ScAuAl₂ (Cmcm) by r2SCAN => cell volume per atom 18.0 Å³ per atom
CaFeRh (Imma) by r2SCAN => cell volume per atom 17.5 Å³ per atom